Q: What does r2SCAN+rVV10 give for NaCuAl2Te4 (I-4)?
A: The heat of formation is -0.5 eV/atom.

Task: estimate the r2SCAN result for Ga3Al4 (R-3m).
Answer: heat of formation 0.0 eV/atom

Task: estimate the r2SCAN result for Sn$_{2}$SbO$_{6}$ (P4$_{2}$/mnm).
Answer: heat of formation -1.6 eV/atom

Task: estimate the r2SCAN result for tetragonal Sr$_{2}$MgTeO$_{6}$.
Answer: heat of formation -2.5 eV/atom

Task: estimate the r2SCAN result for Li4MgZn12Ga12 (I-43m).
Answer: heat of formation -0.1 eV/atom

Task: estimate the r2SCAN+rVV10 result for BaSrO2 (Fd-3m).
Answer: heat of formation -2.9 eV/atom

Task: estimate the r2SCAN result for Sr3CaAl2Ir2SbAsO6 (Pc).
Answer: heat of formation -2.4 eV/atom

Q: What does r2SCAN give for CaAs$_{2}$O$_{6}$ (P$\bar{3}$1m)?
A: The heat of formation is -1.9 eV/atom.